Computed values

Crystal; Symmetry; Theory; Result
Si2O3I2; P321; r²SCAN+rVV10; "ρ_calc 3.14 g/cm3; E_compound − E_competing phases 61 meV per atom; crystal binding energy relative to isolated atoms 5.06 eV atom⁻¹"
tetragonal VSiAs; No. 129; PBEsol; relative temperature coefficient of the electron-phonon resistivity, d(ln ρ)/dT, at 300 K 0.40 % per K